compound & symmetry & system & theory & remark & result \\
\hline
BN & F-43m & C on N's site, charge -1, no free-carrier scattering & r2SCAN + T-matrix and Boltzmann transport & this method missed its lab check on dopants that give free carriers; the defect's scattering is probably a little low & phonon thermal conductivity at 300 K and a defect density of 1 × 10¹⁷ cm⁻³ 814 W/(m K); κ$_{L}$ at 300 K with 1 × 10¹⁸ defects/cm³ 814 W/(m K); phonon thermal conductivity at 300 K and a defect density of 1 × 10¹⁹ cm⁻³ 813 W/(m K); k$_{ph}$ (300 K, defect conc. 1e20 cm⁻³) 799 W/(m K); phononic thermal conductivity at 300 K with 1 × 10²¹ defects per cubic centimetre 701 W/(m K) \\
SiHCl$_{2}$* dissociation to SiHCl* + Cl* at the (110) surface of molybdenum & - & - & RPBE//rev-vdW-DF2 & not checked against measurements & ΔE$_{r}$ (each adsorbed species calculated separately) -1.01 eV \\
the gas-phase ion-pair formation e⁻ + allyl → CH2CHCH⁺ (rearranged) + H⁻ + e⁻ & - & parent molecule: allyl radical & ωB97M-V//ωB97X-D3(BJ) & not checked against measurements & 0 K thermochemical threshold energy 11.05 eV \\
amorphous InGaZnO4 of low density (5.53 g/cm³) & - & Zn atom (bonded to 4 O; 3.85 Å from the defect) at an O vacancy (charge +2; the missing O was bonded to 2 In and 1 Ga; nearest metals In at 2.1 Å, In at 2.5 Å, Ga at 2.6 Å, Ga at 3.2 Å and Zn at 3.6 Å) & LAK on r2SCAN geometries & such values missed their lab check; a learned potential made the glass; includes a lasting rearrangement of the glass & ⁶⁷Zn quadrupolar coupling constant C_Q 22.8 MHz \\